DFT results

Compound  Case  Functional  Remark  Free-surface minus interface segregation energy per solute atom (Rice-Wang, negative = embrittling), with the solute at its as-cleaved surface site [eV]
O substituting for N at the Σ5 (310)[001] symmetric tilt grain boundary in rock-salt TiN  one solute atom per 0.57 nm²  PBEsol  not checked against measurements  0.35